r²SCAN+rVV10 predicts that the ligand transfer F* + AlCl(CH3)2 → Cl* + AlF(CH3)2, which hands Cl to the added Zn atom (originally bonded to 5 F) on (110) surface of ZnF2 with one extra ZnF2 unit (periodic surface cell, 1.65 nm² in area) has a q_TS(Zn) of the reacting atom (Bader) of 1.39 e, a q_TS(F) of the reacting atom (Bader) of -0.87 e, a q_TS(Al) of the reacting atom (Bader) of 2.42 e and a q_TS(Cl) of the reacting atom (Bader) of -0.64 e.